Q: What does DFT-HSE06 give for ZrO2 in the tetragonal P42/nmc structure with Sm replacing 6.25% of the cations, charge-balanced by vacancies on 1.56% of the O sites (zero stress, one Zr30Sm2O63 special quasirandom structure (SQS)) (remark: not checked against measurements)?
A: The shortest edge of the pseudocubic cell is 5.099 Å, the middle edge of the pseudocubic cell is 5.109 Å and the longest edge of the pseudocubic cell is 5.191 Å.

Q: What does r2SCAN on r2SCAN+rVV10 geometries give for a Si atom (in Cl2Si; bonded to 2 Cl, and to 3 Ir of the surface) of reacted SiH2Cl2 (split into Cl2Si (on Ir) and 2 × H (on Ir)) on bare Ir(111) surface (adsorbed at a surface density of 0.98 × 10¹⁴ per cm²) (remark: other products may be lower)?
A: The Bader charge of Si (ground state) is 2.25 e, the Bader charge of Si (with the core hole, counting its charge) is 1.10 e and the adsorbate's gain of Bader electrons with the core hole (which overstates the charge transfer) is 1.71.

Q: What does transition-state theory on optB88-vdW//r2SCAN+rVV10 give for the reaction HfCl4 → HfCl3* + Cl* at a full inhibitor layer of trimethoxy(propyl)silane (bound by Si(nPr)(OMe)3 + H* → SiC5H13O2* + CH4O; 2.5 per nm²), less one molecule per cell, on amorphous HfO2 with 6.7×10¹⁴ OH/cm² (supercell area 1.19 nm², p_gas = 10 Pa) (remark: not checked against measurements; from a constrained structure, not a true saddle; one patch of a glass that a learned potential made; with estimated vibrations)?
A: The log10 of the rate constant of the reaction from the adsorbed state in s⁻¹ (250 °C) is 4.1.

Q: What does r2SCAN on r2SCAN+rVV10 geometries give for intact adsorbed PH3 on bare Si(100), with buckled dimers (p(2×2)) (coverage 0.85 per nm²)?
A: The shift of the vacuum level by the adsorbate (relative to the adsorbate-free surface) is -0.78 eV.

Q: What does r2SCAN+rVV10 give for the band of the torsion of CH3 bonded to Si (2 modes per cell) at the reacting site after the step O-H* + SiMe3(NMe2) → O-SiMe3* + HNMe2 on 4H-SiC(0001) with 1 ML of OH atop the surface Si atoms (cell area 1.0 nm²) (remark: an idealized termination; the product may have lower forms; less sure, as it couples to atoms that were held)?
A: The harmonic wavenumber of the band's lowest mode is 312 cm-1 and the harmonic wavenumber of the band's highest mode is 324 cm-1.

Task: estimate the ωB97M-V without VV10//ωB97X-D3(BJ) result for gaseous iPrNH2 (name: isopropylamine).
Answer: dipole moment 1.28 D and mean static electronic polarizability 7.56 Å³

Task: estimate the ωB97M(2)//PBE0-D3(BJ) result for the gas-phase reaction CdI2 → CdI + I.
Answer: bond dissociation enthalpy at 298 K 283.0 kJ/mol

Task: estimate the HSE06 on r2SCAN geometries result for an H atom (of a hydroxyl; nearest O at 0.970 and 2.40 Å; its O has In at 2.08 Å (which has 5 O), In at 2.19 Å (6 O)) at interstitial H (charge +1; as a hydroxyl; nearest metals In at 2.6 Å, In at 2.6 Å, Ga at 2.8 Å, In at 2.8 Å and In at 3.2 Å) in In-Ga-O in the amorphous phase (In:Ga at. ratio 3:1) (remark: such values missed their lab check, which had only other elements; a learned potential made the glass; includes a lasting rearrangement of the glass).
Answer: quadrupole coupling C_Q of ²H 0.289 MHz and field-gradient asymmetry η 0.02

Task: estimate the ωB97M-V//ωB97X-D3(BJ) result for the reactant complex of the gas-phase ligand exchange NbF5 + SiH3N(CH3)2 → Nb(N(CH3)2)F4 + SiH3F (singlet) (remark: not checked against measurements).
Answer: enthalpy at 298 K relative to the separated reactants -110.6 kJ/mol

Task: estimate the DFT-r2SCAN result for interstitial Sb in a-SiN:H with 20 at.% H (charge state q = +3, lowest-energy site per supercell, averaged over supercells) (remark: this method missed its lab check; the glass is a bond-switching model; the guest binds to a flaw of the glass in some cells).
Answer: distance from Sb to its nearest atom 2.06 Å

Task: estimate the HSE06 (relaxed in HSE06) result for H_i in a-In-Ga-Zn-O (In:Ga:Zn = 5:1:3) (site-averaged) (remark: a learned potential made the glass; not checked against measurements).
Answer: lowest single-hop barrier (charge +1, the proton moves to another O) 0.73 eV

Task: estimate the DFT-HSE06 result for the Cl_O defect in a-In-Ga-Zn-O with a cation ratio of In:Ga:Zn = 4:2:3 (O site, d(In–O) = 2.07, 2.10, 2.17 Å in the defect-free cell, EF = E_CBM, chemical potentials from ½Cl2 and ½O2) (remark: a learned potential made the glass; not checked against measurements; one site in one model).
Answer: formation energy (charge +1) 1.12 eV

Q: What does ωB97X-D3(BJ) give for gaseous NC4H8⁻ (singlet, anion of: the neutral radical of the pyrrolidino ligand)?
A: The shortest C-H bond length is 1.104 Å, the longest C-H bond length is 1.140 Å, the shortest C-C bond length is 1.547 Å, the longest C-C bond length is 1.565 Å and the C-N bond length is 1.426 Å.

Task: estimate the DFT-r2SCAN result for Br at the O position (BrO) in rutile titanium dioxide.
Answer: Bader charge of the Br atom (defect charge +1) -0.45 e

Q: What does LAK on r2SCAN geometries give for an O atom (bonded to 1 Ga and 3 Zn; 2.49 Å from the defect) at an O vacancy holding two H (charge +2; as one H on metal and a hydroxyl; the missing O was bonded to 4 Zn; nearest metals Zn at 2.0 Å, Zn at 2.3 Å, Zn at 2.3 Å, Zn at 2.3 Å and Zn at 3.5 Å) in amorphous indium gallium zinc oxide with an atomic ratio of In:Ga:Zn = 1:1:4 (remark: such values missed their lab check; a learned potential made the glass)?
A: The quadrupole coupling C_Q of ¹⁷O is 2.72 MHz.

Task: estimate the r2SCAN + T-matrix and Boltzmann transport result for Sn at the P position (SnP) in zinc-blende boron phosphide (space group F-43m) (1E20 defects/cc, defect charge -1, free-carrier scattering off) (remark: this method missed its lab check on dopants that give free carriers).
Answer: lattice thermal conductivity at 200 K 222 W/(m K), lattice thermal conductivity at 400 K 116 W/(m K) and lattice thermal conductivity at 600 K 83.4 W/(m K)